First-principles data

Compound & Symmetry & Case & Theory & Result & measured \\
\hline
herzenbergite (tin(II) sulfide) & - & +2% [001] uniaxial strain & HSE06 & calculated E$_g$ (direct) 1.768 eV & unstrained SnS (orthorhombic, Pnma): smallest direct gap 1.3 eV (bulk) \\
MgInAlTe4 & I-4 & - & HISS+SOC & calculated E$_g$ (direct) 2.446 eV; directionally averaged hole effective mass (harmonic mean) 0.376 mₑ; isotropic shear modulus μ (Hill approximation) 15.02 GPa; Hill-averaged Young's modulus 38.05 GPa; elastic constant C$_{11}$ 39.44 GPa; elastic constant C$_{12}$ 16.10 GPa & - \\
BaPtWO$_6$ & P312 & - & DD-RSH-CAM & calculated E$_g$ (direct) 4.530 eV & - \\
KO & P-62m & - & HSE12 & calculated E$_g$ (direct) 4.624 eV & - \\